DFT results

monoclinic In₃Rh₂Ba₂ (010) surface (C2/m, No. 12), top layer In3Rh2Ba2, then In3Rh2Ba2
functional: r²SCAN
γ_surf: 0.8 J/m^2

La2ScCrS6 (P21/c), (010) surface, ending in S over S and La
functional: r²SCAN
γ_surf: 0.8 J/m^2

cubic WTa (Fd3̄m, No. 227), single manganese impurity atom
functional: r²SCAN
remark: it replaces Ta; with a chemical potential of -0.03 eV for the replaced atom
solution energy referenced to the solute's elemental chemical potential: 0.49 eV

IrO2 (Pa-3), (111) surface, ending in 3 O over O
functional: r²SCAN
work function: 6.0 eV

hexagonal Zr₅Sb₃P (0001) surface (P6₃/mcm, No. 193), top layer Zr₃Sb₃, then Zr₂P
functional: r²SCAN
work function: 3.8 eV

tetragonal La₂GeS (100) surface (I4₁/amd, No. 141), top layer La₂GeS, then La₂GeS
functional: r²SCAN+rVV10
γ_surf: 0.8 J/m^2

rhombohedral PtMgSr₃O₆ (011̄2) surface (R3̄c, No. 167), top layer a half-occupied layer of SrMg, then O, from the bulk band edges
functional: r²SCAN
electron affinity χ: -0.5 eV

monoclinic Y₂OS₂ (P2₁/c, No. 14), S-site F, Wyckoff position 4e (0.18, 0.63, 0.58), at the chemical potential limit most favorable to the defect
functional: r²SCAN with HSE06 band edges
formation energy at the VBM for charge state +1: -1.78 eV
formation energy at the VBM for charge state 0: 1.70 eV

baddeleyite-type hafnium dioxide, N interstitial adjacent to the H interstitial
functional: HSE
remark: the host may rearrange around H_i–N_i(-4); H_i–N_i(-4) may not be converged; H_i–N_i can rearrange into a lower defect; N_i(-3) can rearrange into a lower defect; the host may rearrange around N_i(-3); N_i can rearrange into a lower defect
binding energy Eb (positive = bound) for Hᵢ⁻ + Nᵢ³⁻ -> (Hᵢ-Nᵢ)⁴⁻: -0.30 eV

Ni2Si (Pnma), dilute Rh solute
functional: r²SCAN
remark: it replaces Ni; with a chemical potential of -0.64 eV for the replaced atom
solution energy referenced to the solute's elemental chemical potential: -1.03 eV

wurtzite AlN (P63mc), Be on Al's site next to Mg on Al's site
functional: r²SCAN
E(d = 4.37 Å) − E(nearest pair) for q = -2 (lowest found): -0.19 eV

orthorhombic hexavanadium tridecaoxide (013) surface (Fmmm, No. 69), top layer O, then O and O
functional: r²SCAN
work function: 5.8 eV

argutite (germanium oxide), O-site N adjacent to O-site F
functional: PBE0
remark: F_O–N_O(+6) may not be converged; the host may rearrange around F_O–N_O(+6)
metastable ε(5+/6+) − Ev: 0.45 eV

tetragonal Mn₃Ge (112) surface (I4/mmm, No. 139), top layer Mn₃Ge, then Mn₃Ge
functional: r²SCAN
sphere-integrated magnetisation of the outermost manganese atoms: 3.78 Bohr magnetons

rutile titania, migration of the Ti vacancy, net charge -4
functional: RPA+ on r²SCAN's orbitals
remark: not checked against measurements
single-hop diffusion barrier at the shortest hop distance of 2.95 Å: 1.76 eV

monoclinic Cu₂Li₂TeO₆ (001) surface (C2/m, No. 12), top layer a half-occupied layer of Li, then 2 O, pattern: 2 of 2 that end so
functional: r²SCAN
isotropic surface stress f (tensile positive): -0.3 N/m

tetragonal Cu₂AgSbSe₄ (102) surface (I4̄2m, No. 121), top layer 2 Se, then AgCu₂Sb
functional: r²SCAN
γ_surf: 0.3 J/m^2

SrTa4O11 (P6322), (10-12) surface, ending in O over Ta2O, O and 5 O
functional: r²SCAN
occupied surface-state energy referenced to the valence band top: 0.27 eV
energy separation of unfilled surface states below the conduction-band bottom: 0.50 eV
isotropic surface stress f (tensile positive): 0.4 N/m

tetragonal Al₇Sr₆O₁₆F (110) surface (I4̄2d, No. 122), top layer O (out of AlO), then a half-occupied layer of Al₂O₄, Al, O, SrO₂, Al (out of AlO) and Sr
functional: r²SCAN
change in distance of the outermost O atoms from the slab midplane on relaxation: -1.31 Å

defect chalcopyrite manganese gallium selenide (100) surface, top layer a half-occupied layer of Se, then MnGa₂, from the bulk band edges
functional: r²SCAN
electron affinity χ: 4.5 eV

BeSiAsP (Cc)
functional: r²SCAN
cell volume per atom: 18 Å3/atom

Sr3WO6 (P21/c), self-trapped electron
functional: r²SCAN
energy gain of the trapped state over the delocalized state: 0.40 eV
trap level below the conduction band edge: 1.38 eV
energy cost of the lattice distortion: 0.98 eV
migration barrier: 0.26 eV

orthorhombic indium molybdate (100) surface, top layer O, then O and MoO, from the bulk band edges
functional: HSE
electron affinity χ: 4.0 eV

YCuHfS4 (Imma), (011) surface, ending in half a plane of Y over Cu
functional: r²SCAN
change in distance of the outermost Y atoms from the slab midplane on relaxation: -0.23 Å